DFT (r2SCAN) gives EuCuGa3 (I4mm) an electrons per atom (filled shells, Ga 4s) of 1.1, a band centre from the Fermi level (filled shells, Ga 4s) of -6.34 eV, an electrons per atom (filled shells, Ga 4p) of 2.1 and a band centre from the Fermi level (filled shells, Ga 4p) of -3.12 eV.
DFT (r2SCAN) predicts that ScCu5Au6 (Cmmm) has an electrons per atom (filled shells, Sc 3d) of 1.9, a band centre from the Fermi level (filled shells, Sc 3d) of -3.24 eV, an electrons per atom (filled shells, Cu 3d) of 9.8, a band centre from the Fermi level (filled shells, Cu 3d) of -2.58 eV, an electrons per atom (filled shells, Au 5d) of 9.7 and a band centre from the Fermi level (filled shells, Au 5d) of -5.01 eV.
r2SCAN+rVV10 predicts that C14H18Cl2N2 (C2) has an electrons per atom (filled shells, Cl 3p) of 5.7 and a band centre from the valence band top (filled shells, Cl 3p) of -0.89 eV.
DFT (r2SCAN) gives Ti4CoNiAs2 (Pm) an electrons per atom (filled shells, Ti 3d) of 3.0, a band centre from the Fermi level (filled shells, Ti 3d) of -1.89 eV, an electrons per atom (filled shells, Co 3d) of 7.9, a band centre from the Fermi level (filled shells, Co 3d) of -2.13 eV, an electrons per atom (filled shells, Ni 3d) of 8.8 and a band centre from the Fermi level (filled shells, Ni 3d) of -2.52 eV.
DFT (r2SCAN) predicts that CaLaAu4Zn2 (P4/mmm) has an electrons per atom (filled shells, La 5d) of 2.6, a band centre from the Fermi level (filled shells, La 5d) of -2.98 eV, an electrons per atom (filled shells, La 4f) of 0.2, a band centre from the Fermi level (filled shells, La 4f) of -2.59 eV, an electrons per atom (filled shells, Au 5d) of 9.7 and a band centre from the Fermi level (filled shells, Au 5d) of -4.66 eV.
r2SCAN+rVV10 predicts that KAlTe2 (C2/c) has an electrons per atom (filled shells, K 3p) of 6.0, a band centre from the valence band top (filled shells, K 3p) of -13.84 eV, an electrons per atom (filled shells, Al 3p) of 1.8, an electrons per atom (filled shells, Te 5s) of 1.7, a band centre from the valence band top (filled shells, Te 5s) of -10.40 eV and an electrons per atom (filled shells, Te 5p) of 4.7.
DFT (r2SCAN) predicts that Sc5CSe4 (I4/m) has an electrons per atom (filled shells, Sc 3d) of 1.9, a band centre from the Fermi level (filled shells, Sc 3d) of -3.22 eV, an electrons per atom (filled shells, C 2p) of 3.5, a band centre from the Fermi level (filled shells, C 2p) of -2.78 eV, an electrons per atom (filled shells, Se 4p) of 4.8 and a band centre from the Fermi level (filled shells, Se 4p) of -4.87 eV.
DFT (r2SCAN) predicts that CdTa(BF4)F6 (P2_1/c) has an electrons per atom (filled shells, F 2p) of 5.5 and a band centre from the valence band top (filled shells, F 2p) of -1.62 eV.
r2SCAN+U+rVV10 gives TlAgMn2Br6 (C2/c) an electrons per atom (filled shells, Tl 6s) of 2.0, a band centre from the valence band top (filled shells, Tl 6s) of -3.45 eV, an electrons per atom (filled shells, Tl 6p) of 0.9, an electrons per atom (filled shells, Ag 4d) of 9.9, a band centre from the valence band top (filled shells, Ag 4d) of -2.16 eV and an electrons per atom (filled shells, Mn 3d) of 5.2.
DFT (r2SCAN) predicts that SrGaAsO (P6_3mc) has an electrons per atom (filled shells, As 4p) of 4.0, a band centre from the valence band top (filled shells, As 4p) of -2.04 eV, an electrons per atom (filled shells, O 2p) of 5.2 and a band centre from the valence band top (filled shells, O 2p) of -3.11 eV.
r2SCAN+U gives MnCrSbF6 (C2/c) an electrons per atom (filled shells, Mn 3d) of 5.1, a band centre from the valence band top (filled shells, Mn 3d) of -3.39 eV, an electrons per atom (filled shells, Cr 3d) of 4.3, a band centre from the valence band top (filled shells, Cr 3d) of -1.49 eV, an electrons per atom (filled shells, Sb 5s) of 1.9 and a band centre from the valence band top (filled shells, Sb 5s) of -7.87 eV.
DFT (r2SCAN) predicts that CuNiSe2 (P-1) has an electrons per atom (filled shells, Cu 3d) of 9.7, a band centre from the Fermi level (filled shells, Cu 3d) of -2.83 eV, an electrons per atom (filled shells, Ni 3d) of 8.7, a band centre from the Fermi level (filled shells, Ni 3d) of -2.30 eV, an electrons per atom (filled shells, Se 4p) of 4.6 and a band centre from the Fermi level (filled shells, Se 4p) of -3.86 eV.